Computed values

LaMgRh(1 0 0) slab (Pnma), a half-occupied layer of Mg termination above a half-occupied layer of Mg and La
functional: r2SCAN
outer atoms move out from slab middle (Mg): -0.22 Å

Y2Si4CN6(0 1 1) slab (P2_1/c), Y (out of YN) termination above N (out of YN) and SiC
functional: r2SCAN
outer atoms move out from slab middle (Y): -0.30 Å